hydrogen-containing amorphous carbon (36 at.% H, cell formula C96H54), reaction C=C + H2O → C(OH)-CH of one molecule with one C=C bond, at one 1.34 Å bond picked as typical, with the attacked C bonded to 1 H and 2 C, and the double bond's other C to 1 H and 2 C at angles of 119° and 121° to the bond, before the molecule comes; r2SCAN+rVV10 (remark: the glass is a bond-switching model); Bader charge of the attacked C: -0.23 e; Bader charge of the double bond's other C: 0.11 e